| compound | space group | system | method | remark | substitutional energy [eV] |
|---|---|---|---|---|---|
| Ca-Sc-Pt compound CaSc2Pt3 | P4/mmm | Sr_{Ca}, 1-in-4 replacement | PBEsol | - | 0.46 |
| C | R-3m | Si substituting for C (site 1 of 2), 1 in 64 | LDA | doubtful: it includes the strain energy of another functional's geometry | 3.89 |
| Cu2RhSe4 (copper rhodium selenide) | P2/m | Cl_{Se} (next to 2 Cu and 2 Rh), 1-in-16 replacement | GAM | - | -0.87 |
| Ge3Si7C2 | P3m1 | Sb_{Ge} (next to 1 Ge and 3 Si), 1-in-12 replacement | r2SCAN+SOC | doubtful: it includes the strain energy of another functional's geometry | 1.22 |
| ReSTe | F-43m | Ge_{Re}, 1-in-16 replacement | PBEsol | doubtful | 1.71 |
| Cu-Zn-Sn compound Cu4ZnSn | F-43m | Cd_{Sn}, 1-in-4 replacement | LDA | doubtful: it includes the strain energy of another functional's geometry | 0.43 |
| NaYP2O7 (sodium yttrium diphosphate) | P2_1 | Ca_{Na}, 1-in-4 replacement | PBEsol | - | 0.80 |
| Au6AgIn2Sb (gold silver indium antimonide) | Cm | Pb_{In} (10-fold site), 1-in-6 replacement | MACE-MPA-0 (machine-learned potential) | - | 0.39 |
| Nb-Ir-Zn compound Nb3Ir4Zn | P4/mmm | Rh_{Ir} (next to 4 Ir and 8 Nb), 1-in-16 replacement | SG4 | doubtful: it includes the strain energy of another functional's geometry | 0.18 |
| CaF2 | Pnma | Ce substituting for Ca, 1 in 8 | r2SCAN | doubtful: it includes the strain energy of another functional's geometry | 2.14 |
| MoSi2C3 | P6_3mc | P_{C} (next to 3 Mo and 1 Si), 1-in-24 replacement | LDA | doubtful: it includes the strain energy of another functional's geometry | -0.33 |
| CaZnO2 (calcium zinc oxide) | P3_121 | Ga_{Zn}, 1-in-9 replacement | WC | doubtful: it includes the strain energy of another functional's geometry | 0.33 |